{"formula": "penroseite (NiSe₂)", "xc": "DFT-r2SCAN", "density [g/cm³]": 6.55, "cohesive energy [eV/atom]": 3.56, "measured": "density = 6.7948 g/cm³ (300 K)"}
{"formula": "TiO2-II", "sg": "Pbcn", "xc": "DFT-r2SCAN", "density [g/cm³]": 4.33, "energy above competing phases [meV/atom]": 8, "cohesive energy [eV/atom]": 6.77, "measured": "density = 4.33 g/cm³ (columbite TiO2-II); TiO2 (phase not stated): cohesive energy = 1913 kJ/mol (enthalpy of atomisation at 298.15 K)"}
{"formula": "arsenopyrite-type FeSSb", "xc": "r2SCAN+rVV10", "density [g/cm³]": 7.13, "energy above competing phases [meV/atom]": 59, "cohesive energy [eV/atom]": 3.89, "measured": "density = 6.978 g/cm³ (gudmundite, 298 K, X-ray diffraction)"}
{"formula": "Mn₄N₅Sc", "sg": "P3m1", "xc": "DFT-r2SCAN", "density [g/cm³]": 5.00, "energy above competing phases [meV/atom]": 170, "cohesive energy [eV/atom]": 4.82, "states at Fermi level [per eV per atom]": 0.32}